1. gallium(III) nitride, interstitial oxygen atom, neutral charge state: PBEsol (remark: rough, as an atom is too loosely held to be harmonic) O–N stretching force constant for the nearest N atom 23.3 eV/Å², O–Ga stretching force constant for the nearest Ga atom 15.3 eV/Å², O–Ga stretching force constant for the 2nd nearest Ga atom 6.8 eV/Å², O–N stretching force constant for the 2nd nearest N atom 3.9 eV/Å²